Computed values

According to ωB97M-V//r2SCAN+rVV10, MoCl5 adsorbed on α-cristobalite SiO2(101) with 4.9 Si-CH3 per nm² (coverage 0.61 per nm², reacted: split into MoCH3Cl4 (with CH3 from the surface, unbound) and Cl (on Si), 1 Mo-Cl bond opened) (remark: not checked against measurements; other products may be lower) has a reactive adsorption energy from the gas (negative if exothermic) of -0.68 eV.
At the HSE06 level, N on O's site next to a vacancy of O in monoclinic HfO2 in P21/c (on the O site with 4 Hf neighbours at a mean 2.20 Å and the O site with 3 Hf neighbours at a mean 2.08 Å, net spin 1 μB at charge +2 and 0 μB at charge +1, in a metastable form at charge +2) (remark: one charge is never the lowest (negative U); such energies were too low in their lab check) shows a vertical emission energy if radiative (electron capture at charge +2) of 3.61 eV.